First-principles data

When the reaction CH3C(CH3)N* → CH3C(CH2)N* + H* on Mo(321) is calculated with rev-vdW-DF2 (remark: this method missed its lab check), the forward barrier E_a,fwd, referenced to the adsorbed reactant is 0.14 eV. We ran optB88-vdW//rev-vdW-DF2 on scission of SiCl2F2* into SiClF2* and Cl* on the (011) face of PtSi terminated by Si (axes b < a < c) (remark: the same calculation in rev-vdW-DF2 missed its lab check) and found that its forward barrier E_a,fwd, referenced to the adsorbed reactant is 0.49 eV and its apparent activation energy relative to the gas-phase reactant is 0.06 eV. We ran RPBE//rev-vdW-DF2 on CCOH* dissociation to CCO* + H* at the (0001) surface of ruthenium and found that its forward barrier E_a,fwd, referenced to the adsorbed reactant is 1.10 eV. When the reaction cyclo[CCHCHCHCH]* → cyclo[CCCHCHCH]* + H* on Si-terminated C49-TiSi2(021) (axes a < c < b) is calculated with rev-vdW-DF2 (remark: this method missed its lab check), the forward barrier E_a,fwd, referenced to the adsorbed reactant is 0.26 eV. When the reaction Al(CH3CH(CH3)O)(N(CH3)2)2* → Al(CH3CH(CH3)O)(N(CH3)2)* + N(CH3)2* on Al-terminated γ-TiAl(110) is calculated with rev-vdW-DF2 (remark: this method missed its lab check), the forward barrier E_a,fwd, referenced to the adsorbed reactant is 0.67 eV and the apparent activation energy relative to the gas-phase reactant is -2.45 eV. We ran RPBE//rev-vdW-DF2 on the reaction Rh(acac)(CO)2* → Rh(CH3C(O)CHC(CH2)O)(CO)2* + H* on Rh(111) precovered with 3.8 NH per nm² (1.57 nm² cell, acac: acetylacetonate) and found that its forward barrier E_a,fwd, referenced to the adsorbed reactant is 0.60 eV, its apparent activation energy relative to the gas-phase reactant is 0.36 eV and its difference in gas-referenced transition-state energy between the covered and clean surfaces (covered − clean) is 0.61 eV. When the reaction dmap* → CH3N(CH3)CHCH(CH3)O* + H* on Ni/Si-terminated NiSi(111) (dmap: 1-dimethylamino-2-propoxide) is calculated with rev-vdW-DF2 (remark: this method missed its lab check), the forward barrier E_a,fwd, referenced to the adsorbed reactant is 1.32 eV. We ran optB88-vdW//rev-vdW-DF2 on the reaction Si(CH3)(OH)* → CH3* + SiOH* on W(110) (remark: the same calculation in rev-vdW-DF2 missed its lab check) and found that its forward barrier E_a,fwd, referenced to the adsorbed reactant is 0.64 eV. We ran r2SCAN+rVV10//rev-vdW-DF2 on cleavage of fluorine from surface-bound CH3F, with CH3 and F both staying adsorbed, on TaSi2(10-12) terminated by silicon (remark: the same calculation in rev-vdW-DF2 missed its lab check) and found that its forward barrier E_a,fwd, referenced to the adsorbed reactant is 0.76 eV and its apparent activation energy relative to the gas-phase reactant is 0.53 eV. We ran rev-vdW-DF2 on the reaction WO2* → WO* + O* on Si-terminated tetragonal WSi2(112) (remark: this method missed its lab check; the surface itself rearranges) and found that its forward barrier E_a,fwd, referenced to the adsorbed reactant is 1.40 eV. When the reaction MoNI* → MoI* + N* on Mo/N-terminated β-Mo2N(001) is calculated with r2SCAN+rVV10//rev-vdW-DF2 (remark: the same calculation in rev-vdW-DF2 missed its lab check; the barrier may be far too high, as the path may not begin at the reactant's lowest pose), the forward barrier E_a,fwd, referenced to the adsorbed reactant is 1.33 eV. When Ir(CH2CHCHCH2)* dissociation to Ir(CH2CHCCH2)* + H* at the (111) surface of iridium is calculated with optB88-vdW//rev-vdW-DF2 (remark: the same calculation in rev-vdW-DF2 missed its lab check), the forward barrier E_a,fwd, referenced to the adsorbed reactant is 1.00 eV.